First-principles data

We ran r2SCAN molecular dynamics on the recoil ejection of HfF from the surface of amorphous HfO2 after 0.8 per nm² O-to-2 F replacements on the bare surface (one trajectory at a recoil energy of 20.49 eV, collective outward-normal kick to HfF including bridging ligands, 5 Hf-O and 1 F-Hf surface bonds, Hf 1.08 Å below the highest atom, 1.19 nm² cell, 0 K, departing species defined as the kicked atoms and any ligands hanging on them, excluding any that split off) (remark: a learned potential made the glass) and found that its rise of the departing fragment (at 108.02 fs) is 3.52 Å, its rise of the departing fragment (at 136.25 fs) is 4.03 Å, its rise of the departing fragment (at 163.72 fs) is 4.53 Å, its rise of the departing fragment (at 194.13 fs) is 5.04 Å and its rise of the departing fragment (at 233.54 fs) is 5.52 Å. We ran r2SCAN molecular dynamics on the recoil ejection of SiF from the surface of Si(100)-(2×1) surface with all dimers doubly occupied by F (one per dimer atom) (kick 50° from the outward normal at a random open azimuth to the group SiF as a whole, which has 3 Si-Si bonds to the surface and whose Si lies 1.51 Å below the highest atom, 1.18 nm² cell at 0 K, one trajectory after a recoil of 7.925 eV, the departing fragment being the kicked atoms with any ligands that hung on them, less any that have broken away) (remark: may be off, as the trajectory didn't conserve energy well) and found that its rise of the departing fragment (at 15.67 fs) is 0.55 Å, its rise of the departing fragment (at 31.3 fs) is 1.00 Å, its rise of the departing fragment (at 60.36 fs) is 1.55 Å, its rise of the departing fragment (at 96.18 fs) is 2.03 Å, its rise of the departing fragment (at 148.48 fs) is 2.52 Å and its rise of the departing fragment (at 194.25 fs) is 3.02 Å.